## amorphous Ga-Zn oxide (Ga:Zn = 1:5), Zn atom (with a share of the trapped electrons; neighbours O at 1.89 and 1.93 Å; nearest metal Ga at 2.45 Å; 1.57 Å from the defect) at an O vacancy (charge 0; the missing O was bonded to 1 Ga and 2 Zn; nearest metals Zn at 1.6 Å, Zn at 1.6 Å, Ga at 1.6 Å, Zn at 3.2 Å and Zn at 3.4 Å)
r²SCAN ΔSCF results
remark: not checked against measurements; a learned potential made the glass
EB(Zn 2p) − ⟨EB(Zn 2p, defect-free film)⟩: 0.39 eV

## AuAl2 in Fm-3m, No. 225, He bound to the Au vacancy, He next to 8 Al and 5 Au, including the vacancy's formation, He taken from He gas, removed Au referred to the pure element
RPBE on rescaled r²SCAN geometries results
remark: not checked against measurements; a site further from the vacancy may bind it more
solution energy E_sol excluding zero-point energy: 3.86 eV
dissolution energy with r2SCAN zero-point correction: 3.95 eV

## the gas-phase protolysis WCl6 + CH3SH → W(CH3S)Cl5 + HCl
transition-state theory with Eckart tunneling on ωB97M-V//ωB97X-D3(BJ) (ωB97X-V for some structures) results
remark: this method missed its lab check on rates
log10 of the bimolecular rate constant in cm³/(molecule·s) at 100 °C (high-pressure limit): -26.0
log10 of the bimolecular rate constant in cm³/(molecule·s) at 200 °C (high-pressure limit): -23.4
log10 of the bimolecular rate constant in cm³/(molecule·s) at 300 °C (high-pressure limit): -21.7
log10 of the bimolecular rate constant in cm³/(molecule·s) at 400 °C (high-pressure limit): -20.4

## aqueous cleavage of the Si-O bond of Si-OH at a bridgehead of the cage Si(OSiH2O)3SiH (a cluster model of SiO2) by water, 3 further explicit waters, in pure water, an alternative to the lowest path found, associative path
LC-ωPBE-D3(BJ)/SMD//B3LYP-D4 results
remark: this method missed its lab check
Gibbs energy of activation at 25 °C taken as the largest increase from the reactants or any preceding minimum: 83.7 kJ/mol

## amorphous HfO2 surface at a coverage of 6.7 F atoms per nm², O atom (bonded to O and 2 Hf of the surface) of adsorbed atomic O, coverage 0.84 per nm²
PBEsol ΔSCF on r²SCAN+rVV10 geometries results
remark: not checked against measurements; one small patch, and a learned potential made the glass; the surface is metastable, as it has a lower form; a bond of the surface opens; less sure, as electrons probably drifted into a level that the hole pulls down
O 1s chemical shift referenced to the oxygen atom bonded to 2 H in the free H2O molecule: -2.05 eV

## β-phase Si3N4 (0001) surface with areal densities of 6.0 NH2/nm² and 6.0 NH/nm², band of the C-H stretch of CH2 bonded to two C (the lower in wavenumber of 2 such; one mode per cell) at the reacting site after the step Ru(chd)(CO)3 → Ru(chd)(CO)2* + CO (chd = 1,3-cyclohexadiene), 1.5 nm² cell
rev-vdW-DF2 results
remark: not checked against measurements; the product may have lower forms
surface-normal component of the infrared intensity per cell: 0.6 km/mol

## Si(100)-(2×1), with one NH2 and one H on each dimer, and every NH2 on the same side of the row, band of the Si-N stretch of NH2 bonded to Hf and Si (one mode per cell) at the reacting site after the step N-H* + HfCl4 → N-HfCl3* + HCl, 1.2 nm² cell
r²SCAN+rVV10 results
remark: not checked against measurements; the product may have lower forms
surface-normal component of the infrared intensity per cell: 11 km/mol

## anatase (TiO2), vacancy on the Ti sublattice (V_Ti), net spin 0 μB at charge -2 and 1 μB at charge -3, in a metastable form at charge -2
HSE06 results
remark: one charge is never the lowest (negative U); a lower electronic state was found; such values missed their lab check
relaxation energy in charge state -2, from the equilibrium geometry of charge state -3: 2.48 eV

## single-layer NbOI2-type TaOClBr with Cl up and Br down, relaxed from a polar start
LDA results
remark: not checked against measurements; it has no polar well
VB edge position relative to E_vac on the upper side: -5.886 eV
CB edge position vs. top vacuum level: -5.080 eV

## Hf(NMe2)4 on bare InAs(110), coverage 0.64 per nm², intact
ωB97M-V//r²SCAN+rVV10 results
remark: the same calculation in r2SCAN+rVV10 missed its lab check
adsorption energy, defined as E(adsorbate/surface) − E(surface) − E(free adsorbate): -2.11 eV

## V_O near the a-HfO2/a-Al2O3 interface, 1.9 Å into the amorphous Al2O3 from interface 1
HSE06 results
remark: one site in one model; a lower structure may be missing; this method missed its lab check
(+2/0) charge transition level above the VBM of amorphous HfO2: 3.89 eV

## SiO2/GaN (polar faces), O atom (bonded to 2 Si at 1.72 to 1.80 Å and 1 Ga at 1.96 Å; 0.8 Å from the defect's centre; 1.4 Å into the amorphous SiO2 from the interface at the N face (000-1) of GaN) at an O vacancy (charge +2; 1.7 Å into the amorphous SiO2 from the interface at the N face (000-1) of GaN) in a stack
HSE06 ΔSCF results
remark: atoms' shifts narrowly missed their lab check; one small model of the interface; atoms move off their sites
O 1s chemical shift relative to the same atom in the absence of the defect: 3.85 eV